Computed values

gas-phase reaction Y(OiPr)3 → Y(OH)(OiPr)2 + propene / transition-state theory on CCSD(T)//PBE0-D3(BJ) (remark: not checked against measurements) / log10 of the first-order rate coefficient at the high-pressure limit, in s⁻¹, at 200 °C -18.3 / log10 of the first-order rate coefficient at the high-pressure limit, in s⁻¹, at 300 °C -12.8 / log10 of the first-order rate coefficient at the high-pressure limit, in s⁻¹, at 400 °C -8.9
gas-phase reaction InMe2(OtBu) → InMe2(OH) + Me2C=CH2 / transition-state theory on r2SCAN-D4//PBE0-D3(BJ) (remark: not checked against measurements) / log10 of the first-order rate coefficient at the high-pressure limit, in s⁻¹, at 200 °C -12.0 / log10 of the first-order rate coefficient at the high-pressure limit, in s⁻¹, at 300 °C -7.5 / log10 of the first-order rate coefficient at the high-pressure limit, in s⁻¹, at 400 °C -4.3
gas-phase reaction SiH3(OtBu) → SiH2 + tBuOH / transition-state theory on PBE0-D3(BJ) (remark: not checked against measurements; the saddle lies below the separated products) / log10 of the first-order rate coefficient at the high-pressure limit, in s⁻¹, at 200 °C -20.1 / log10 of the first-order rate coefficient at the high-pressure limit, in s⁻¹, at 300 °C -14.2 / log10 of the first-order rate coefficient at the high-pressure limit, in s⁻¹, at 400 °C -10.0
gas-phase reaction B(NHMe)3 → BH(NHMe)2 + HN=CH2 / transition-state theory on PBE0-D3(BJ) (remark: not checked against measurements) / log10 of the first-order rate coefficient at the high-pressure limit, in s⁻¹, at 200 °C -22.7 / log10 of the first-order rate coefficient at the high-pressure limit, in s⁻¹, at 300 °C -16.5 / log10 of the first-order rate coefficient at the high-pressure limit, in s⁻¹, at 400 °C -12.2
gas-phase reaction TaF4(OiPr) → TaHF4 + Me2CO / transition-state theory on ωB97M(2)//ωB97M-V (remark: not checked against measurements; the saddle lies below the separated products) / log10 of the first-order rate coefficient at the high-pressure limit, in s⁻¹, at 200 °C -6.0 / log10 of the first-order rate coefficient at the high-pressure limit, in s⁻¹, at 300 °C -2.8 / log10 of the first-order rate coefficient at the high-pressure limit, in s⁻¹, at 400 °C -0.5
gas-phase reaction PH2(NHtBu) → PH + tBuNH2 / transition-state theory on PBE0-D3(BJ) (remark: not checked against measurements; the products need a change of spin) / log10 of the first-order rate coefficient at the high-pressure limit, in s⁻¹, at 200 °C -11.1 / log10 of the first-order rate coefficient at the high-pressure limit, in s⁻¹, at 300 °C -6.8 / log10 of the first-order rate coefficient at the high-pressure limit, in s⁻¹, at 400 °C -3.8
the gas-phase reaction Si(NMe2)3(O2CH) → SiH(NMe2)3 + CO2 / transition-state theory on ωB97M(2)//PBE0-D3(BJ) (remark: not checked against measurements) / log10 of the first-order rate coefficient at the high-pressure limit, in s⁻¹, at 200 °C -12.4 / log10 of the first-order rate coefficient at the high-pressure limit, in s⁻¹, at 300 °C -8.0 / log10 of the first-order rate coefficient at the high-pressure limit, in s⁻¹, at 400 °C -4.9
gas-phase reaction Be(NEtMe)2 → Be(NHMe)(NEtMe) + C2H4 / transition-state theory on ωB97M-V//PBE0-D3(BJ) (remark: not checked against measurements) / log10 of the first-order rate coefficient at the high-pressure limit, in s⁻¹, at 200 °C -19.0 / log10 of the first-order rate coefficient at the high-pressure limit, in s⁻¹, at 300 °C -13.2 / log10 of the first-order rate coefficient at the high-pressure limit, in s⁻¹, at 400 °C -9.2
the gas-phase reaction Ti(vinyl)(OMe)3 → TiH(OMe)3 + C2H2 / transition-state theory on r2SCAN-D4//PBE0-D3(BJ) (remark: not checked against measurements) / log10 of the first-order rate coefficient at the high-pressure limit, in s⁻¹, at 200 °C -9.8 / log10 of the first-order rate coefficient at the high-pressure limit, in s⁻¹, at 300 °C -5.7 / log10 of the first-order rate coefficient at the high-pressure limit, in s⁻¹, at 400 °C -2.7
gas-phase reaction AlH2(iBu) → AlH + isobutane / transition-state theory on ωB97M-V//PBE0-D3(BJ) (remark: not checked against measurements) / log10 of the first-order rate coefficient at the high-pressure limit, in s⁻¹, at 200 °C -20.1 / log10 of the first-order rate coefficient at the high-pressure limit, in s⁻¹, at 300 °C -14.1 / log10 of the first-order rate coefficient at the high-pressure limit, in s⁻¹, at 400 °C -10.0
gas-phase reaction SiH3(NH2) → SiH2 + NH3 / transition-state theory on ωB97M(2)//PBE0-D3(BJ) (remark: not checked against measurements) / log10 of the first-order rate coefficient at the high-pressure limit, in s⁻¹, at 200 °C -21.0 / log10 of the first-order rate coefficient at the high-pressure limit, in s⁻¹, at 300 °C -15.0 / log10 of the first-order rate coefficient at the high-pressure limit, in s⁻¹, at 400 °C -10.8
gas-phase reaction Si(NEt2)4 → Si(NHEt)(NEt2)3 + C2H4 / transition-state theory on ωB97M-V//PBE0-D3(BJ) (remark: not checked against measurements) / log10 of the first-order rate coefficient at the high-pressure limit, in s⁻¹, at 200 °C -18.2 / log10 of the first-order rate coefficient at the high-pressure limit, in s⁻¹, at 300 °C -12.6 / log10 of the first-order rate coefficient at the high-pressure limit, in s⁻¹, at 400 °C -8.6
gas-phase reaction BiH2(OtBu) → BiH2(OH) + Me2C=CH2 / transition-state theory on r2SCAN-D4//PBE0-D3(BJ) (remark: not checked against measurements) / log10 of the first-order rate coefficient at the high-pressure limit, in s⁻¹, at 200 °C -9.7 / log10 of the first-order rate coefficient at the high-pressure limit, in s⁻¹, at 300 °C -5.6 / log10 of the first-order rate coefficient at the high-pressure limit, in s⁻¹, at 400 °C -2.8
the gas-phase reaction SbH2(OtBu) → SbH2(OH) + Me2C=CH2 / transition-state theory on CCSD(T)//PBE0-D3(BJ) (remark: not checked against measurements) / log10 of the first-order rate coefficient at the high-pressure limit, in s⁻¹, at 200 °C -12.8 / log10 of the first-order rate coefficient at the high-pressure limit, in s⁻¹, at 300 °C -8.2 / log10 of the first-order rate coefficient at the high-pressure limit, in s⁻¹, at 400 °C -4.9
gas-phase reaction GaH2(NH2) → GaH + NH3 / transition-state theory on ωB97M(2)//PBE0-D3(BJ) (remark: not checked against measurements) / log10 of the first-order rate coefficient at the high-pressure limit, in s⁻¹, at 200 °C -16.2 / log10 of the first-order rate coefficient at the high-pressure limit, in s⁻¹, at 300 °C -11.0 / log10 of the first-order rate coefficient at the high-pressure limit, in s⁻¹, at 400 °C -7.3
gas-phase reaction AlH2(NiPr2) → AlH2(NHiPr) + propene / transition-state theory on PBE0-D3(BJ) (remark: not checked against measurements) / log10 of the first-order rate coefficient at the high-pressure limit, in s⁻¹, at 200 °C -17.8 / log10 of the first-order rate coefficient at the high-pressure limit, in s⁻¹, at 300 °C -12.3 / log10 of the first-order rate coefficient at the high-pressure limit, in s⁻¹, at 400 °C -8.4
gas-phase reaction AsH2(OiPr) → AsH3 + Me2CO / transition-state theory on CCSD(T)//PBE0-D3(BJ) (remark: not checked against measurements) / log10 of the first-order rate coefficient at the high-pressure limit, in s⁻¹, at 200 °C -17.5 / log10 of the first-order rate coefficient at the high-pressure limit, in s⁻¹, at 300 °C -12.1 / log10 of the first-order rate coefficient at the high-pressure limit, in s⁻¹, at 400 °C -8.3
gas-phase reaction ZrCl3(StBu) → ZrCl3(SH) + Me2C=CH2 / transition-state theory on ωB97M(2)//PBE0-D3(BJ) (remark: not checked against measurements) / log10 of the first-order rate coefficient at the high-pressure limit, in s⁻¹, at 200 °C -4.1 / log10 of the first-order rate coefficient at the high-pressure limit, in s⁻¹, at 300 °C -0.9 / log10 of the first-order rate coefficient at the high-pressure limit, in s⁻¹, at 400 °C 1.4
gas-phase reaction Si(nBu)Cl3 → SiHCl3 + C4H8, C4H8: 1-butene / transition-state theory on ωB97M-V//PBE0-D3(BJ) (remark: not checked against measurements) / log10 of the first-order rate coefficient at the high-pressure limit, in s⁻¹, at 200 °C -21.8 / log10 of the first-order rate coefficient at the high-pressure limit, in s⁻¹, at 300 °C -15.7 / log10 of the first-order rate coefficient at the high-pressure limit, in s⁻¹, at 400 °C -11.4
gas-phase reaction Ge(OiPr)2 → GeH(OiPr) + Me2CO / transition-state theory on PBE0-D3(BJ) (remark: not checked against measurements; the saddle lies below the separated products) / log10 of the first-order rate coefficient at the high-pressure limit, in s⁻¹, at 200 °C -0.5 / log10 of the first-order rate coefficient at the high-pressure limit, in s⁻¹, at 300 °C 2.0 / log10 of the first-order rate coefficient at the high-pressure limit, in s⁻¹, at 400 °C 3.7
the gas-phase reaction B(NEt2)3 → BH(NEt2)2 + EtN=CHMe / transition-state theory on ωB97M-V//PBE0-D3(BJ) (remark: not checked against measurements) / log10 of the first-order rate coefficient at the high-pressure limit, in s⁻¹, at 200 °C -16.8 / log10 of the first-order rate coefficient at the high-pressure limit, in s⁻¹, at 300 °C -11.3 / log10 of the first-order rate coefficient at the high-pressure limit, in s⁻¹, at 400 °C -7.5
gas-phase reaction GeH3(tBu) → GeH2 + isobutane / transition-state theory on ωB97M(2)//PBE0-D3(BJ) (remark: not checked against measurements) / log10 of the first-order rate coefficient at the high-pressure limit, in s⁻¹, at 200 °C -13.9 / log10 of the first-order rate coefficient at the high-pressure limit, in s⁻¹, at 300 °C -9.1 / log10 of the first-order rate coefficient at the high-pressure limit, in s⁻¹, at 400 °C -5.6
gas-phase reaction Sn(iPr)Cl3 → SnHCl3 + propene / transition-state theory on PBE0-D3(BJ) (remark: not checked against measurements) / log10 of the first-order rate coefficient at the high-pressure limit, in s⁻¹, at 200 °C -21.2 / log10 of the first-order rate coefficient at the high-pressure limit, in s⁻¹, at 300 °C -15.1 / log10 of the first-order rate coefficient at the high-pressure limit, in s⁻¹, at 400 °C -10.9
the gas-phase reaction ZrCl3(NHMe) → ZrHCl3 + HN=CH2 / transition-state theory on CCSD(T)//PBE0-D3(BJ) (remark: not checked against measurements; the saddle lies below the separated products) / log10 of the first-order rate coefficient at the high-pressure limit, in s⁻¹, at 200 °C -8.1 / log10 of the first-order rate coefficient at the high-pressure limit, in s⁻¹, at 300 °C -4.0 / log10 of the first-order rate coefficient at the high-pressure limit, in s⁻¹, at 400 °C -1.4